- missing O atom with N added, near the boundary of amorphous Al2O3 on amorphous In3GaZn2O8, d_int = 6.7 Å (in a-In3GaZn2O8, from interface #2): HISS (remark: one site in one model; shallow levels aren't counted; includes a wider rearrangement of the stack; a more oxidized form may be more stable; its depth differs with its charge) equilibrium trap charge state with EF at Ev of a-In3GaZn2O8 5 e
- In_i near the a-HfO2/a-In3GaZn2O8 interface, 1.0 Å into the amorphous HfO2 from interface 1, bonded to 4 O at charge +3, bonded to 1 In + 3 O at charge +1: r²SCAN (remark: one site in one model; shallow levels aren't counted; includes a wider rearrangement of the stack) equilibrium trap charge state with EF at Ev of a-In3GaZn2O8 3 e, stable charge state at the CBM of amorphous In3GaZn2O8 1 e